Calculated properties

## CsCaBi (#129)
DFT-r2SCAN results
volume: 45.6 Å³/atom

## CeCo2Ni2Si (#66)
DFT-r2SCAN results
volume: 13.6 Å³/atom

## Li2NiO3 (C2/m)
DFT-PBE results
volume: 8.2 Å³/atom

## KLa2NbO6 (P21/c)
DFT-r2SCAN results
volume: 15.5 Å³/atom